First-principles data

* MgTi3N4 in Pm-3m: isotropic Eliashberg theory in r2SCAN superconducting temperature by isotropic Eliashberg theory in r2SCAN 3.0 K
* MgPd5 in R32: isotropic Eliashberg theory in r2SCAN superconducting temperature by isotropic Eliashberg theory in r2SCAN 0.0 K
* Sc2Pt3Ga5 in Cmc2_1: isotropic Eliashberg theory in r2SCAN superconducting temperature by isotropic Eliashberg theory in r2SCAN 1.3 K
* W3NiB3 in Cmcm: isotropic Eliashberg theory in r2SCAN superconducting temperature by isotropic Eliashberg theory in r2SCAN 0.0 K